Calculated properties

[rVV10] Na₂HOCl in P4mm: elastic constant C33 = 34.55 GPa, elastic constant C44 = 12.14 GPa, Poisson's ratio (Hill average) = 0.270, longitudinal speed of sound in a polycrystal = 4.821 km/s, transverse speed of sound in a polycrystal = 2.707 km/s, elastic Debye temperature = 360.3 K
[DFT-PBEsol] Ni₂PdPtSi₂ in P4mm: elastic constant C33 = 387.7 GPa, elastic constant C44 = 76.11 GPa, Drude plasma energy (mean over directions) = 3.585 eV, Drude plasma energy (in the basal plane) = 3.752 eV, Drude plasma energy (along c) = 3.226 eV, resistivity times mean free path, ρλ (mean over directions) = 27.32 10⁻¹⁶ Ω m²
[DFT-PBEsol] Y3Au2CuAl3 in P-62m: elastic constant C33 = 130.7 GPa, elastic constant C44 = 74.32 GPa, Poisson's ratio (Hill average) = 0.291, longitudinal speed of sound in a polycrystal = 4.669 km/s, transverse speed of sound in a polycrystal = 2.536 km/s, elastic Debye temperature = 311.6 K
[DFT-PBEsol] CuIrNb₂ in P4/mmm: elastic constant C33 = 278.2 GPa, elastic constant C44 = 118.4 GPa, Drude plasma energy (mean over directions) = 6.323 eV, Drude plasma energy (in the basal plane) = 6.776 eV, Drude plasma energy (along c) = 5.303 eV, resistivity times mean free path, ρλ (mean over directions) = 6.674 10⁻¹⁶ Ω m²